First-principles data

compound & space group & theory & result \\
\hline
La3ScO6 & P21/c & DFT-HSE06 & computed smallest valence-to-conduction band separation at the same k-point 5.95 eV; density 6.10 g/cc; energy relative to competing phases 94 meV/atom \\
ThAg2P2 & P-3m1 & DFT-r2SCAN & density 8.03 g/cc; energy relative to competing phases 2 meV/atom; cohesive energy of the solid 4.46 eV per atom \\
CsHgSb & P-6m2 & DFT-HSE06 & computed band gap 0.00 eV \\
orthorhombic RbCu$_2$TaS$_4$ & Ama2 & r2SCAN with independent particles and HSE06's gap, at long wavelengths & static birefringence Δn (IPA) 0.111; n(0) (IPA) 2.26 \\